Computed values

At the PBEsol on HSE06 geometries level, an O vacancy (charge 0; 0.6 Å into the amorphous SiO2 from the SiO2/HfO2 interface nearest the channel's upper face; nearest its centre are Si at 1.5 Å, O at 2.2 Å and Hf at 2.3 Å) in a stack of HfO2 on Si(110) with an interfacial SiO2 layer (remark: atoms' shifts narrowly missed their lab check; one small model of the interface) shows an initial-state O 1s XPS shift produced by the defect at a single atomic site 3.5 Å from its center of 0.08 eV, an initial-state O 1s XPS shift produced by the defect at a single atomic site 3.6 Å from its center of -0.02 eV and an initial-state Si 2p XPS shift produced by the defect at a single atomic site 3.7 Å from its center of -0.17 eV.
At the rev-vdW-DF2 level, Ru(CO)5 adsorbed on Al-terminated RuAl(100) precovered with 6.2 CH3 per nm² (1.61 nm² cell) (remark: this method missed its lab check on clean surfaces) shows a chemisorption or physisorption energy (negative if bound) of -0.80 eV and an E_ads − E_ads(clean surface), positive if weaker of 1.38 eV.
At the PBEsol on HSE06 geometries level, a substitutional B impurity at the Ga site neighboring a H interstitial in zinc-blende gallium arsenide (F-43m) (charge 0, spin 1/2, about C3v symmetry, nucleus: As with 4 Ga at 2.44 to 2.46 Å, 3.74 Å from the atom with the most spin, mean of 3 alike) (remark: the isotropic part lacks core polarization; in a test radical the isotropic part was over 25% off the all-electron value) shows an A_iso(⁷⁵As) of 49.0 MHz and a ⁷⁵As anisotropic hyperfine constant b (A∥ = a + 2b) of 9.37 MHz.
At the r²SCAN on HSE06 geometries level, a substitutional Ir impurity at the Ga site in beta-gallium(III) oxide (C2/m) (charge +2, spin 1, on the Ga site with 6 O at a mean 2.00 Å, about Cs symmetry, nucleus: Ga with 6 O at 1.91 to 2.11 Å, 3.13 Å from the atom with the most spin, mean of 2 alike) shows a ⁶⁹Ga nuclear quadrupole coupling eQV_zz/h of 13.4 MHz and a Voronoi spin population of the atom of -0.002 electrons.
At the r2SCAN level, the interstitial-interstitial C–H complex in hexagonal ruthenium (Ru) (P6_3/mmc) (96-site cell, pair separation 4.26 Å, no common host neighbours, C with 6 and H with 6 Ru neighbours) shows a relaxation volume change ΔV_rel on pairing of 0.0 Å³, a maximum host-atom displacement of 0.11 Å, a net Bader charge of carbon of -0.84 e, a shortest C-Ru interatomic distance of 2.00 Å, a net Bader charge of hydrogen of -0.20 e and a shortest H-Ru interatomic distance of 1.92 Å.
According to HSE06 (relaxed in HSE06), H interstitial in amorphous In-Si-O (In:Si = 5:1) (remark: a learned potential made the glass; not checked against measurements; in r2SCAN it would probably ionise first at some sites) has a standard deviation over sites of the lowest single-hop migration barrier for H moving between metal atoms, charge state -1 of 0.23 eV.
At the PBEsol on rescaled r²SCAN geometries level, the interstitial-interstitial H–N complex in cubic niobium (Nb) (Im-3m) (108-site supercell, H–N distance 2.58 Å, 2 shared host neighbors, H coordinated by 4 Nb and N by 6 Nb) (remark: not checked against measurements; the interaction reaches far, so further shells and periodic images may matter) shows a binding energy E_b (positive values indicate an attractive interaction) of -0.097 eV.
According to HSE06 ΔSCF on r²SCAN+rVV10 geometries, an N atom (in C8H25N4Zr; bonded to H, 2 C and Zr) of reacted Zr(NMe2)4 (turned into C8H25N4Zr (with H from the slab, on O)) on amorphous Al2O3 with 7.2 OH per nm² (coverage 0.45 per nm²) (remark: its lab check passed, but had no case like this; one small patch, and a learned potential made the glass; the surface is metastable, as it has a lower form; other products may be lower) has a N 1s core ionization energy (relative to the vacuum level of the surface with no adsorbate, calibrated using one experimental peak) of 404.49 eV.
According to ωB97M-V/SMD//B3LYP-D4, the second transition state for H2O cleaving the Si-Si bond of the Si model cluster Si(SiH3)2(OH)-SiH3 in water (6 further explicit waters, in pure water, associative path; at this point: H transfer) has a Wiberg index of the scissile Si–Si bond to the leaving group of 0.42, a partial charge on the central Si from IAO population analysis of 0.89 e and an IAO charge q(Si) of the leaving atom of -0.08 e.
According to r²SCAN molecular dynamics, the recoil ejection of H from the surface of HCl-modified H-Si(110) (originally one H on each top Si, 0.8 HCl/nm² added) (outermost H atom with 1 H-Si bond to the surface, 3.875 eV recoil along the outward surface normal, 1.25 nm² cell, 0 K, single trajectory) has a pull-back force on H at 2.08 fs of 2.92 eV/Å, a pull-back force on H at 4.75 fs of 2.47 eV/Å, a pull-back force on H at 8.68 fs of 0.89 eV/Å and a pull-back force on H at 14.18 fs of 0.39 eV/Å.
At the HSE06 ΔSCF level, an In atom (bonded to 5 O at 2.07 to 2.25 Å; 3.3 Å from the defect's centre; 0.6 Å into the amorphous InGaZn4O7 from the interface) at an O vacancy (charge 0; 2.0 Å into the amorphous InGaZn4O7 from the interface) in a stack of amorphous InGaZn4O7 capped with amorphous HfO2 (remark: atoms' shifts narrowly missed their lab check; one small model of the interface; includes a wider rearrangement of the stack; atoms move off their sites) shows an In 3d binding energy shift relative to the average inside the defect-free amorphous InGaZn4O7 of 0.30 eV.
At the TASK level, C on O's site with added H near the interface of amorphous SiO2 on amorphous InGaZnO4 (1.7 Å into the amorphous InGaZnO4 from interface 1) (remark: one site in one model; a metastable level in HSE06; the passivant doesn't stay bonded at the defect; includes a wider rearrangement of the stack; the same calculation in HSE06 missed its lab check) shows a (+3/+2) charge transition level above the a-InGaZnO4 VBM of 2.21 eV.
At the ωB97M-V/SMD//B3LYP-D4 level, the fourth intermediate in the aqueous cleavage of the Ge-O bond of Ge(OH)3-OGe(OH)3 (a cluster model of GeO2) by oxalic acid (3 further explicit waters, etchant at 1 mol/L, associative path; at this point: adduct) shows a Wiberg bond index of the Ge–O bond to the leaving group of 0.44, a partial charge on the central Ge from IAO population analysis of 1.71 e and an IAO charge q(O) of the leaving atom of -0.79 e.
According to r²SCAN+rVV10, α-MoO3(010) following HBr adsorption on the bare surface to θ = 10.8 nm⁻² (cell area 1.29 nm²) (remark: a rebuilt layer, which a real surface needn't reach; from a provisional projection; the slab may be too thin) has a mean H-O ICOHP for added hydrogen bonded to 1 O of -8.68 eV and an ICOBI-derived mean bond order of H–O bonds formed by added H having 1 O in the first coordination shell of 0.68.
According to CCSD(T)//ωB97X-D3(BJ), the gas-phase dissociative electron attachment e⁻ + HiPr-fmd → iPr-fmd⁻ + H (parent molecule: N,N'-diisopropylformamidine) (remark: not checked against measurements) has an E_th (thermochemical, 0 K) of 2.04 eV.
According to r2SCAN, O interstitial migration in hexagonal Ti2AlN (P6_3/mmc) (remark: not checked against measurements) has a 3D migration energy barrier E_m without zero-point correction of 5.60 eV and a ZPE-corrected migration barrier for 3D diffusion of 5.59 eV.
At the G0W0@ωB97X-D3(BJ)//ωB97X-D3(BJ) level, gaseous CoCp(CO)(PH3) (name: carbonyl(cyclopentadienyl)(phosphine)cobalt) (remark: not checked against measurements) shows an IE of occupied level 13, numbered from the top with degenerate levels merged of 15.0 eV, an IE of occupied level 14, numbered from the top with degenerate levels merged of 17.5 eV, an IE of occupied level 15, numbered from the top with degenerate levels merged of 18.0 eV, an IE of occupied level 16, numbered from the top with degenerate levels merged of 18.1 eV, an IE of occupied level 17, numbered from the top with degenerate levels merged of 21.4 eV and an IE of occupied level 18, numbered from the top with degenerate levels merged of 22.5 eV.
At the r²SCAN on HSE06 geometries level, a substitutional Ca impurity at the Ga site neighboring a substitutional Zn impurity at the Ga site in wurtzite gallium nitride (P6_3mc) (charge -1, spin 1/2, about Cs symmetry, nucleus: N with 2 Ga at 1.92 Å, 1 Zn at 2.03 Å and 1 Ca at 2.23 Å, with the most spin) (remark: in a test radical the isotropic part was over 25% off the all-electron value) shows a ¹⁴N Fermi contact hyperfine constant of 47.1 MHz and a dipolar hyperfine coupling T of ¹⁴N (A∥ = A_iso + 2T) of 32.6 MHz.
According to HSE06, a substitutional N impurity at the O site in monoclinic zirconium dioxide (P2_1/c) (3-coordinate O site, mean O–Zr bond length 2.09 Å, spin-only moments 1 μB (charge +4) and 0 μB (charge +3), charge +3 in a higher-lying local minimum) (remark: it has rearranged away from the named sites; one charge is never the lowest (negative U); such energies were too low in their lab check) has a vertical PL energy, conduction band electron captured by the defect at q = +4 of 1.67 eV and a vertical absorption energy for exciting an electron from the defect at charge +3 to the conduction band of 5.19 eV.
According to r2SCAN, a substitutional N impurity at the O site neighboring an In vacancy in bixbyite indium(III) oxide (6-coordinate In site, mean In–O bond length 2.19 Å, spin-only moments 1 μB (charge +1) and 2 μB (charge 0), charge +1 in a higher-lying local minimum) (remark: one charge is never the lowest (negative U); the host also self-traps holes; from an extrapolated curve; such barriers missed their lab check, and real ones can be far lower) has a ΔE_b for hole capture, q = 0 (classical, from potential energy curves along the configuration coordinate) of 0.01 eV and a non-radiative hole-capture barrier by Marcus theory, starting from charge state 0 of 0.00 eV.
At the PBEsol on HSE06 geometries level, a substitutional Hg impurity at the Sn site in tetragonal rutile tin dioxide (charge -1, spin 1/2, about C2h symmetry, nucleus: Hg with 6 O at 2.14 to 2.31 Å, part of the defect and with the most spin) shows a Voronoi spin population of the atom of 0.263 electrons.
At the transition-state theory on RPBE with r²SCAN+rVV10's prefactor level, Hf_1 on Pt(100) (remark: the same calculation in r2SCAN+rVV10 missed its lab check on barriers; the prefactor is assumed, and may be tenfold off) shows a single-path rate of place exchange between adatom and surface atom at 25 °C of 57000 s⁻¹, a single-path rate of place exchange between adatom and surface atom at 100 °C of 2e+06 s⁻¹, a single-path rate of place exchange between adatom and surface atom at 250 °C of 1.1e+08 s⁻¹ and a single-path rate of place exchange between adatom and surface atom at 400 °C of 1e+09 s⁻¹.
According to rev-vdW-DF2, Ni(CH2CHCH2)2* → Ni(CH2CHCH2)* + CH2CHCH2* on Si-terminated NiSi2(111) with 15.6 preadsorbed Si atoms/nm² (A = 1.15 nm²) (remark: this method missed its lab check on clean surfaces' barriers) has an energy barrier for the surface reaction from the adsorbed initial state of 0.13 eV, a saddle-point energy with respect to the gaseous reactant of -1.85 eV and a change in apparent activation energy relative to the clean surface, both measured from the gas phase of 0.89 eV.
According to HSE06 ΔSCF on r²SCAN geometries, the nearest metal to an H on metal at an O vacancy holding two H (charge +2) in a-GaZnO (Ga:Zn = 2:1) (remark: not checked against measurements; a learned potential made the glass; without the cell's charged background, about 0.2 eV higher per unit of positive charge; most sites include a lasting rearrangement of the glass) has an average Ga 2p chemical shift at 7 gallium sites from the mean gallium binding energy in the defect-free film of 0.28 eV, a minimum Ga 2p core-level binding-energy shift over 7 Ga sites (relative to the Ga mean in the defect-free film) of -0.10 eV, a maximum ΔE_B(Ga 2p) over 7 Ga-occupied sites, referenced to the mean for Ga in the defect-free film of 0.78 eV, a Ga 2p core-level binding energy shift relative to the Ga average in the defect-free film, averaged over the 4 sites bonded to 3 O and 1 H of 0.17 eV and a Ga 2p core-level binding energy shift relative to the Ga average in the defect-free film, averaged over the 3 sites bonded to 4 O and 1 H of 0.43 eV.